Simulation summary

bare (111)-oriented aluminum surface, surface Al atom (bonded to 9 Al, and to Cl of the adsorbate; 0.1 Å above the adsorbate-free surface's top heavy atom) beside the adsorbed product of the step BCl3 → BCl2* + Cl*, adsorbed at a surface density of 0.91 × 10¹⁴ per cm² by r2SCAN+rVV10 (remark: the product may have lower forms) -> shortest bond length Al-Al 2.76 Å, longest bond length Al-Al 2.95 Å, bond length Al-Cl (to the adsorbate) 2.44 Å